Calculated properties

Cd2SSe (#156) / PET-MAD-S 1.6 (machine-learned potential) / energy of formation: -0.79 eV/atom